Computed values

formula  symmetry  functional  result
Tl3TiCl6  P2_1/c, No. 14  r2SCAN+U+rVV10  6s orbital population per Tl atom (occupied states) 1.9; occupied Tl 6s band center relative to the valence band maximum -4.02 eV; 6p orbital population per Tl atom (occupied states) 0.8; 3d orbital population per Ti atom (occupied states) 2.4; occupied Ti 3d band center relative to the valence band maximum -2.53 eV; 3p orbital population per Cl atom (occupied states) 5.4
Ba2ZnGa4Al3  P-4m2, No. 115  r2SCAN  5p orbital population per Ba atom (occupied states) 5.9; mean energy of the filled barium 5p states measured from the Fermi level -13.43 eV; 3d orbital population per Zn atom (occupied states) 10; mean energy of the filled zinc 3d states measured from the Fermi level -7.30 eV; 4s orbital population per Ga atom (occupied states) 1.2; mean energy of the filled gallium 4s states measured from the Fermi level -6.30 eV
Pb2RuCl8  C2/m, No. 12  r2SCAN+rVV10  6s orbital population per Pb atom (occupied states) 2.0; occupied Pb 6s band center relative to the valence band maximum -6.58 eV; 6p orbital population per Pb atom (occupied states) 1.2; 4d orbital population per Ru atom (occupied states) 6.3; occupied Ru 4d band center relative to the valence band maximum -3.25 eV; 3p orbital population per Cl atom (occupied states) 5.4
Hg2PuF4  C2/m, No. 12  r2SCAN+U  2p orbital population per F atom (occupied states) 5.5; mean energy of the filled fluorine 2p states measured from the Fermi level -5.25 eV
K2CaCdAs2  P-4m2  r2SCAN+rVV10  4p orbital population per As atom (occupied states) 4.8; occupied As 4p band center relative to the valence band maximum -0.92 eV
NaMoH2F8  Cccm  r2SCAN+U  4d orbital population per Mo atom (occupied states) 3.1; occupied Mo 4d band center relative to the valence band maximum -5.35 eV; 1s orbital population per H atom (occupied states) 0.2; occupied H 1s band center relative to the valence band maximum -7.57 eV; 2p orbital population per F atom (occupied states) 5.5; occupied F 2p band center relative to the valence band maximum -4.20 eV
Sr2Pt3GeSi4  P-4m2, No. 115  r2SCAN  5d orbital population per Pt atom (occupied states) 9.0; mean energy of the filled platinum 5d states measured from the Fermi level -4.11 eV; 4s orbital population per Ge atom (occupied states) 1.5; mean energy of the filled germanium 4s states measured from the Fermi level -8.48 eV; 4p orbital population per Ge atom (occupied states) 2.8; mean energy of the filled germanium 4p states measured from the Fermi level -4.34 eV
Na2In  C222_1, No. 20  r2SCAN  5s orbital population per In atom (occupied states) 1.4; mean energy of the filled indium 5s states measured from the Fermi level -4.93 eV; 5p orbital population per In atom (occupied states) 2.6; mean energy of the filled indium 5p states measured from the Fermi level -1.57 eV
La2MgCo  C2/m, No. 12  r2SCAN  5d orbital population per La atom (occupied states) 2.5; mean energy of the filled lanthanum 5d states measured from the Fermi level -1.58 eV; 4f orbital population per La atom (occupied states) 0.2; mean energy of the filled lanthanum 4f states measured from the Fermi level -1.25 eV; 3d orbital population per Co atom (occupied states) 8.0; mean energy of the filled cobalt 3d states measured from the Fermi level -1.57 eV
Sc3RuGa3Ge2  P-62m, No. 189  r2SCAN  3d orbital population per Sc atom (occupied states) 1.8; mean energy of the filled scandium 3d states measured from the Fermi level -2.17 eV; 4d orbital population per Ru atom (occupied states) 7.5; mean energy of the filled ruthenium 4d states measured from the Fermi level -2.06 eV; 4s orbital population per Ga atom (occupied states) 1.0; mean energy of the filled gallium 4s states measured from the Fermi level -7.05 eV
BaMg4  I4/mmm, No. 139  r2SCAN  5p orbital population per Ba atom (occupied states) 6.0; mean energy of the filled barium 5p states measured from the Fermi level -13.89 eV
YTaIr2Al  I-4m2  r2SCAN  3p orbital population per Al atom (occupied states) 2.3; mean energy of the filled aluminum 3p states measured from the Fermi level -3.60 eV
ordered PtGa0.75Al0.25  R3, No. 146  r2SCAN  5d orbital population per Pt atom (occupied states) 9.0; mean energy of the filled platinum 5d states measured from the Fermi level -3.81 eV; 4s orbital population per Ga atom (occupied states) 1.1; mean energy of the filled gallium 4s states measured from the Fermi level -7.53 eV; 4p orbital population per Ga atom (occupied states) 2.2; mean energy of the filled gallium 4p states measured from the Fermi level -4.66 eV
Ca5Pb3  P6_3/mcm, No. 193  r2SCAN  6s orbital population per Pb atom (occupied states) 1.8; mean energy of the filled lead 6s states measured from the Fermi level -8.26 eV; 6p orbital population per Pb atom (occupied states) 4.1; mean energy of the filled lead 6p states measured from the Fermi level -1.33 eV
Cs2KVF6  R-3m, No. 166  r2SCAN+U  2p orbital population per F atom (occupied states) 5.7; occupied F 2p band center relative to the valence band maximum -4.43 eV
Ba3CaPa2N6  C2/m, No. 12  r2SCAN  2p orbital population per N atom (occupied states) 4.2; occupied N 2p band center relative to the valence band maximum -1.71 eV